[r2SCAN+rVV10] rhombohedral CaIr3PtSn3Sb9 (space group R3, #146): V/N = 24.0 Å^3/atom
[MPB, on r2SCAN with the gap of HSE06] tetragonal AgAlGe2P4 (space group I-42m, #121): minimum pitch between two waveguides at 1550 nm = 971 nm